O interstitial near the amorphous SiO2/amorphous InGaZnO4 interface, 0.4 Å into the amorphous InGaZnO4 from interface 2, bonded to 1 O + 1 Si at charge +1, bonded to 1 Si + 1 Zn at charge -2; TASK (remark: one site in one model; a metastable level in HSE06; the glass itself may hold the carrier; the defect moves or rebonds away from this site; not converged with the cell's size; the same calculation in HSE06 missed its lab check); transition level above valence band of amorphous InGaZnO4 (-1/-2) 0.52 eV